NaAgZr2F11 (P-1) / GGA-PBE / magnetic moment per atom 0.1 Bohr magnetons per atom
Ta3VCo3 (P6/mmm) / r2SCAN meta-GGA / magnetic moment per atom 0.0 Bohr magnetons per atom
ZnHfN2 (R-3m) / HSE06 hybrid DFT / magnetic moment per atom 0.0 Bohr magnetons per atom
TlHgF2 (P-1) / r2SCAN+rVV10 / magnetic moment per atom 0.0 Bohr magnetons per atom